DFT results

Task: estimate the ωB97X-D3(BJ) result for gaseous YH(OEt)2⁺ (doublet, cation of: diethoxohydridoyttrium).
Answer: Y-H distance (center to ligand) 2.911 Å, Y-O distance (center to ligand) 1.946 Å, smallest H-Y-O angle 121 degrees, largest H-Y-O angle 122 degrees and O-Y-O angle 117 degrees

Task: estimate the ωB97X-D3(BJ) result for gaseous YH(NHMe)2⁺ (doublet, cation of: hydridobis(methylamido)yttrium).
Answer: Y-H distance (center to ligand) 1.951 Å, shortest Y-N distance (center to ligand) 2.054 Å, longest Y-N distance (center to ligand) 2.374 Å, smallest H-Y-N angle 100 degrees, largest H-Y-N angle 116 degrees and N-Y-N angle 98 degrees

Task: estimate the PBE0-D3(BJ) result for gaseous YHCl2.
Answer: Y-H distance (centre to ligand) 1.965 Å, Y-Cl distance (centre to ligand) 2.438 Å, intrinsic atomic orbital charge on the central Y 1.30 e and Bader charge on the central Y 2.12 e